## ordered CdGeP0.5As1.5 [C2]
HSE06 results
calculated maximum bandgap in the neighbourhood of the Fermi energy: 0.772 eV
calculated HOMO-LUMO gap: 0.772 eV

## KNa2YI6 [R3]
mBEEF results
calculated maximum bandgap in the neighbourhood of the Fermi energy: 4.109 eV
calculated HOMO-LUMO gap: 4.109 eV